- MoCl5 on fluorinated cubic bixbyite In2O3(111) with F_br at 3.4 nm⁻², undissociated, 0.56 molecules/nm²: HSE06-D3//r2SCAN+rVV10 (remark: not checked against measurements; at best metastable, as a reacted form is lower in r2SCAN+rVV10; a bond of the surface opens) adsorption energy (negative if bound) -2.44 eV
- CH3 adsorbed on Mo(321) precovered with 7.2 Cl per nm², 1.11 nm² cell: r2SCAN+rVV10//rev-vdW-DF2 (remark: the same calculation in rev-vdW-DF2 missed its lab check on clean surfaces) adsorption energy (negative if bound) -2.34 eV, change in adsorption energy from the clean surface (positive if weaker) 0.48 eV
- CO2/Ge(100)-(2×1) with OH and H on opposite ends of each dimer and every OH on the same side of the row, undissociated, 0.78 molecules/nm²: rev-vdW-DF2//r2SCAN+rVV10 (remark: not checked against measurements) adsorption energy (negative if bound) -0.27 eV
- adsorbed Ni(CH2CHCH2)2 on the Ni-terminated δ-phase Ni2Si(100) slab (lattice parameters b < a < c) with a preadsorbed H coverage of 7.6 nm⁻², surface cell area 1.05 nm²: RPBE//rev-vdW-DF2 (remark: the same calculation in rev-vdW-DF2 missed its lab check on clean surfaces) adsorption energy (negative if bound) -0.70 eV
- SiMe3(NHSiMe3) adsorbed on GaN(0001), with OH on three in four of the top Ga atoms and H2O on the rest, undissociated, 0.95 molecules/nm²: rev-vdW-DF2//r2SCAN+rVV10 (remark: not checked against measurements; the slab has an unscreened polarization field; the surface is metastable, as it has a lower form) adsorption energy (negative if bound) -0.50 eV
- adsorbed N2O on the hydroxylated (001) surface of monoclinic HfO2, with 7.6 bridging OH groups per nm², undissociated, 0.95 molecules/nm²: ωB97M-V//r2SCAN+rVV10 (remark: not checked against measurements) adsorption energy (negative if bound) -0.45 eV
- O2 adsorbed on β-Si3N4(10-10) with 4.5 NH2 and 4.5 NH per nm², coverage 0.76 per nm², intact: r2SCAN+rVV10 (remark: not checked against measurements; at best metastable, as a reacted form is lower in r2SCAN+rVV10) adsorption energy (negative if bound) -0.17 eV
- SiH2Cl2 on bare (11-20)-oriented 4H-SiC, undissociated, 0.93 molecules/nm²: HSE06-D3//r2SCAN+rVV10 (remark: the same calculation in r2SCAN+rVV10 missed its lab check; at best metastable, as a reacted form is lower in r2SCAN+rVV10) adsorption energy (negative if bound) -0.96 eV
- Si-terminated TaSi2(10-12) with 15.7 Si per nm² preadsorbed plus adsorbed atomic Br, surface cell area 1.53 nm²: optB88-vdW//rev-vdW-DF2 (remark: the same calculation in rev-vdW-DF2 missed its lab check on clean surfaces; the surface itself rearranges; the layer rearranges into a lower form than its reference; the layer has a lower arrangement that the search missed; the layer is metastable) adsorption energy (negative if bound) -3.24 eV
- CO adsorbed on bare ZrN(100), coverage 0.73 per nm², intact: RPBE (remark: the same calculation in r2SCAN+rVV10 missed its lab check; the program warned about an electronic state) adsorption energy (negative if bound) -0.73 eV
- Ni(Me-amd)2 adsorbed on Ni/Si-terminated NiSi(111) precovered with 3.9 CH3 per nm², 1.54 nm² cell, Me-amd: N,N'-dimethylacetamidinate: r2SCAN+rVV10//rev-vdW-DF2 (remark: the same calculation in rev-vdW-DF2 missed its lab check on clean surfaces; the layer rearranges into a higher form than its reference, and a lower one may exist) adsorption energy (negative if bound) -3.52 eV, change in adsorption energy from the clean surface (positive if weaker) 1.82 eV
- SiH2I2 on Co/Si-terminated CoSi(100) with 1.3 iPr-amd nm⁻² preadsorbed, 1.56 nm² cell, iPr-amd: N,N'-diisopropylacetamidinate: optB88-vdW//rev-vdW-DF2 (remark: the same calculation in rev-vdW-DF2 missed its lab check on clean surfaces) adsorption energy (negative if bound) -2.09 eV
- (CH3)3CNH2 on Cl/Rh(111) at an Cl precoverage of 6.0 atoms/nm², surface cell area 1.01 nm²: r2SCAN+rVV10//rev-vdW-DF2 (remark: the same calculation in rev-vdW-DF2 missed its lab check on clean surfaces; the slab's lower magnetic state isn't used) adsorption energy (negative if bound) -1.47 eV, change in adsorption energy from the clean surface (positive if weaker) 0.20 eV
- adsorbed SiH4 on Me-amd-precovered (3.1 nm⁻²) Ru(0001), 1.59 nm² cell, Me-amd: N,N'-dimethylacetamidinate: optB88-vdW//rev-vdW-DF2 (remark: the same calculation in rev-vdW-DF2 missed its lab check on clean surfaces; an adsorbed state may be short-lived; it may split as it lands) adsorption energy (negative if bound) -1.55 eV
- CHCCCH adsorbed on the Ir (100) facet: r2SCAN+rVV10//rev-vdW-DF2 (remark: the same calculation in rev-vdW-DF2 missed its lab check) adsorption energy (negative if bound) -5.70 eV, formation energy (against CH4(g) and H2(g)) 4.03 eV
- O3 on α-Al2O3(0001) chlorinated to 5.1 terminal Cl per nm², with 5.1 bridging OH per nm², undissociated, 0.73 molecules/nm²: ωB97M-V//r2SCAN+rVV10 (remark: not checked against measurements) adsorption energy (negative if bound) -0.35 eV
- AlEt3 adsorbed on bare Al(111), undissociated, 0.91 molecules/nm²: rev-vdW-DF2 (remark: the same calculation in r2SCAN+rVV10 missed its lab check; counts from the monomer, though the vapour can be largely dimers) adsorption energy (negative if bound) -0.88 eV
- Ru(EtCp)2 adsorbed on bare GaAs(110), undissociated, 0.74 molecules/nm²: RPBE-D3//r2SCAN+rVV10 (remark: the same calculation in r2SCAN+rVV10 missed its lab check) adsorption energy (negative if bound) -0.70 eV
- c-CH2CH2CH2CH2CH2CH2/Pt(111): r2SCAN+rVV10//rev-vdW-DF2 (remark: the same calculation in rev-vdW-DF2 missed its lab check) adsorption energy (negative if bound) -0.94 eV, formation energy (against CH4(g) and H2(g)) 3.40 eV
- Al(C2H5)3 adsorbed on Al/Co-terminated CoAl(110) precovered with 4.4 C2H5 per nm², 0.91 nm² cell: r2SCAN+rVV10//rev-vdW-DF2 (remark: the same calculation in rev-vdW-DF2 missed its lab check on clean surfaces; an adsorbed state may be short-lived; it may split as it lands; the slab's lower magnetic state isn't used) adsorption energy (negative if bound) -0.72 eV
- SiBr2I2 adsorbed on Si-terminated ZrSi2(021) (axes c < a < b): r2SCAN+rVV10//rev-vdW-DF2 (remark: the same calculation in rev-vdW-DF2 missed its lab check; some starts fell apart, so it may be short-lived) adsorption energy (negative if bound) -0.74 eV, formation energy (against HBr(g), SiH4(g), HI(g) and H2(g)) -3.67 eV
- EtCpH adsorbed on Al-terminated NiAl(100), EtCpH: 1-ethylcyclopentadiene: RPBE//rev-vdW-DF2 (remark: the same calculation in rev-vdW-DF2 missed its lab check) adsorption energy (negative if bound) -1.30 eV, formation energy (against CH4(g) and H2(g)) 6.64 eV
- adsorption of SF6 on fluorinated anatase TiO2(101) bearing 5.2 terminal and 5.2 bridging F per nm², undissociated, 0.86 molecules/nm²: RPBE-D3//r2SCAN+rVV10 (remark: not checked against measurements) adsorption energy (negative if bound) -0.17 eV
- H2 on the Si-terminated tetragonal WSi2(112) surface at an initial O coverage of 12.1 atoms/nm², surface cell area 1.24 nm²: r2SCAN+rVV10//rev-vdW-DF2 (remark: the same calculation in rev-vdW-DF2 missed its lab check on clean surfaces; the surface itself rearranges; may include a further rebuilding of the surface) adsorption energy (negative if bound) -0.10 eV, change in adsorption energy from the clean surface (positive if weaker) -0.04 eV
- Ru(acac)2(CO)2 adsorbed on Al-terminated RuAl(100) precovered with 11.2 H per nm², 1.61 nm² cell, acac: acetylacetonate: rev-vdW-DF2 (remark: this method missed its lab check on clean surfaces) adsorption energy (negative if bound) -5.19 eV, change in adsorption energy from the clean surface (positive if weaker) -0.68 eV
- InMe3 adsorbed on α-cristobalite SiO2(101) with 4.9 OCH3 per nm², undissociated, 0.61 molecules/nm²: HSE06-D3//r2SCAN+rVV10 (remark: not checked against measurements; at best metastable, as a reacted form is lower in r2SCAN+rVV10) adsorption energy (negative if bound) -0.71 eV
- CoCp(CO)2 adsorbed on Si-terminated CoSi2(111) precovered with 5.4 CH3 per nm², surface cell area 1.49 nm²: r2SCAN+rVV10//rev-vdW-DF2 (remark: the same calculation in rev-vdW-DF2 missed its lab check on clean surfaces; the surface itself rearranges) adsorption energy (negative if bound) -1.25 eV, change in adsorption energy from the clean surface (positive if weaker) 0.38 eV
- ZrCl4 on bare silicon(111), (2×2) with adatoms and rest atoms, undissociated, 0.65 molecules/nm²: r2SCAN+rVV10 (remark: this method missed its lab check; partly dissociated, with a bond stretched by over 18%; at best metastable, as a reacted form is lower in r2SCAN+rVV10) adsorption energy (negative if bound) -1.32 eV
- Ta(NtBu)(NEt2)3 adsorbed on bare wurtzite ZnO(10-10), undissociated, 0.54 molecules/nm²: HSE06-D3//r2SCAN+rVV10 (remark: not checked against measurements) adsorption energy (negative if bound) -3.17 eV
- dicobalt hexacarbonyl tert-butylacetylene adsorbed on bare Ta(110), coverage 0.81 per nm², intact: rev-vdW-DF2 (remark: the same calculation in r2SCAN+rVV10 missed its lab check; partly dissociated, with a bond stretched by over 18%; at best metastable, as a reacted form is lower in r2SCAN+rVV10) adsorption energy (negative if bound) -10.53 eV
- ZrCp(NMe2)3 adsorbed on hydroxylated monoclinic ZrO2(-111), with 4.5 bridging OH per nm², coverage 0.75 per nm², intact: r2SCAN+rVV10 (remark: not checked against measurements; partly dissociated, with a bond stretched by over 18%; a bond of the surface opens) adsorption energy (negative if bound) -1.86 eV
- MeOH adsorbed on zinc-blende ZnS(110), with one H2S for each top Zn, a third of them split into SH and H, undissociated, 0.82 molecules/nm²: HSE06-D3//r2SCAN+rVV10 (remark: not checked against measurements; the surface is metastable, as it has a lower form) adsorption energy (negative if bound) -0.59 eV